Computed values

r2SCAN+rVV10 gives a freestanding ZrO2 membrane with (011) faces and 8 cation layers, derived from the polar oIII polymorph (Pca2_1) (polar axis ∥ c, biaxial strain ε = +1.5%, uncapped, P+ and P− faces as in the as-cut film) (remark: this method missed its lab check; the film left that phase as it relaxed, and what it became depends on the search) a percent change in the distance between cation planes 1 and 2 with respect to the bulk (counting from the positively polarized surface) of -39.3 %, a percent change in the distance between cation planes 2 and 3 with respect to the bulk (counting from the positively polarized surface) of 42.8 %, a percent change in the distance between cation planes 3 and 4 with respect to the bulk (counting from the positively polarized surface) of -31.3 %, a percent change in the distance between cation planes 4 and 5 with respect to the bulk (counting from the positively polarized surface) of 37.8 %, a percent change in the distance between cation planes 5 and 6 with respect to the bulk (counting from the positively polarized surface) of -31.2 % and a percent change in the distance between cation planes 6 and 7 with respect to the bulk (counting from the positively polarized surface) of 42.8 %.

r2SCAN+rVV10 gives a free-standing (001) film of 2 cation layers cut from tetragonal (P42/nmc) HfO2 (indexed on a 3.6 × 3.6 × 5.2 Å cell, bare, held to its symmetry) (remark: this method missed its lab check; keeps its phase only while its symmetry is held) a relative change in interlayer spacing from the bulk value for cation layers 1 and 2 (layer 1 at the surface, mean of the two faces) of 2.6 %.

r2SCAN+rVV10 predicts that a free-standing rutile (P42/mnm) SnO2(100) slab with 6 cation layers (2×1 cell, with 1 × (O replaced by 2 F) on each face per 30 Å² cell) (remark: not checked against measurements) has a relative change in interlayer spacing from the bulk value for cation layers 1 and 2 (layer 1 at the surface, mean of the two faces) of 0.3 %, a relative change in interlayer spacing from the bulk value for cation layers 2 and 3 (layer 1 at the surface, mean of the two faces) of 0.2 % and a relative change in interlayer spacing from the bulk value for cation layers 3 and 4 (layer 1 at the surface, mean of the two faces) of 0.2 %.

r2SCAN+rVV10 predicts that a substrate-free Hf0.5Zr0.5O2 film 8 cation layers thick, cut parallel to the (001) plane of the monoclinic P21/c crystal (Hf/Zr alternating plane by plane, lateral cell relaxed, areas of the unrelaxed cut, unpassivated) (remark: this method missed its lab check) has a percent change in the distance between cation planes 1 and 2 with respect to the bulk (counting from the side with the higher vacuum level) of 1.0 %, a percent change in the distance between cation planes 2 and 3 with respect to the bulk (counting from the side with the higher vacuum level) of 3.5 %, a percent change in the distance between cation planes 3 and 4 with respect to the bulk (counting from the side with the higher vacuum level) of 1.1 %, a percent change in the distance between cation planes 4 and 5 with respect to the bulk (counting from the side with the higher vacuum level) of 2.9 %, a percent change in the distance between cation planes 5 and 6 with respect to the bulk (counting from the side with the higher vacuum level) of 1.2 % and a percent change in the distance between cation planes 6 and 7 with respect to the bulk (counting from the side with the higher vacuum level) of 3.5 %.

r2SCAN+rVV10 predicts that a free-standing (110) film of 3 cation layers cut from rock salt (Fm-3m) ZnO (bare) (remark: this method missed its lab check; it may have no barrier to the lower form; only metastable) has a relative change in interlayer spacing from the bulk value for cation layers 1 and 2 (layer 1 at the surface, mean of the two faces) of -5.5 %.

r2SCAN+rVV10 gives a free-standing α-Al2O3(0001) slab (corundum, R-3c) with 8 cation layers (planes indexed in a 4.8 × 4.8 × 13.0 Å lattice, strained by +2% along both in-plane axes, bare surfaces) (remark: this method missed its lab check) a relative change in interlayer spacing from the bulk value for cation layers 1 and 2 (layer 1 at the surface, mean of the two faces) of -21.6 %, a relative change in interlayer spacing from the bulk value for cation layers 2 and 3 (layer 1 at the surface, mean of the two faces) of 3.3 %, a relative change in interlayer spacing from the bulk value for cation layers 3 and 4 (layer 1 at the surface, mean of the two faces) of 1.0 % and a relative change in interlayer spacing from the bulk value for cation layers 4 and 5 (layer 1 at the surface, mean of the two faces) of -0.7 %.

r2SCAN+rVV10 predicts that a free-standing rutile (P42/mnm) TiO2(110) slab with 4 cation layers (2×1 cell, with 1 × (O replaced by 2 F) on each face per 38 Å² cell) (remark: not checked against measurements) has a relative change in interlayer spacing from the bulk value for cation layers 1 and 2 (layer 1 at the surface, mean of the two faces) of 1.8 % and a relative change in interlayer spacing from the bulk value for cation layers 2 and 3 (layer 1 at the surface, mean of the two faces) of 1.1 %.

r2SCAN+rVV10 predicts that a free-standing rutile (P42/mnm) GeO2(100) slab with 2 cation layers (pristine surface) (remark: this method missed its lab check; the film left that phase as it relaxed, and what it became depends on the search) has a relative change in interlayer spacing from the bulk value for cation layers 1 and 2 (layer 1 at the surface, mean of the two faces) of -4.7 %.

r2SCAN+rVV10 gives a free-standing (110) film of 10 cation layers cut from rock salt (Fm-3m) MgO (2×2 cell, with 3 H2O taken up on each face per 50 Å² cell) (remark: not checked against measurements; sensitive to the arrangement of H) a percent change in the distance between cation planes 1 and 2 with respect to the bulk (counting from the side with the higher vacuum level) of 2.2 %, a percent change in the distance between cation planes 2 and 3 with respect to the bulk (counting from the side with the higher vacuum level) of -0.8 %, a percent change in the distance between cation planes 3 and 4 with respect to the bulk (counting from the side with the higher vacuum level) of 0.5 %, a percent change in the distance between cation planes 4 and 5 with respect to the bulk (counting from the side with the higher vacuum level) of -0.2 %, a percent change in the distance between cation planes 5 and 6 with respect to the bulk (counting from the side with the higher vacuum level) of 0.2 % and a percent change in the distance between cation planes 6 and 7 with respect to the bulk (counting from the side with the higher vacuum level) of -0.3 %.

r2SCAN+rVV10 predicts that an isolated AlN(0001) slab of 6 cation planes built from the P6_3mc wurtzite phase (2×2 slab, positive and negative faces covered with NH2⁻ and H⁺, respectively, at 4 per 33 Å² each) (remark: not checked against measurements) has a percent change in the distance between cation planes 1 and 2 with respect to the bulk (counting from the positively polarized surface) of 0.8 %, a percent change in the distance between cation planes 2 and 3 with respect to the bulk (counting from the positively polarized surface) of 1.1 %, a percent change in the distance between cation planes 3 and 4 with respect to the bulk (counting from the positively polarized surface) of 1.1 %, a percent change in the distance between cation planes 4 and 5 with respect to the bulk (counting from the positively polarized surface) of 1.1 % and a percent change in the distance between cation planes 5 and 6 with respect to the bulk (counting from the positively polarized surface) of 1.5 %.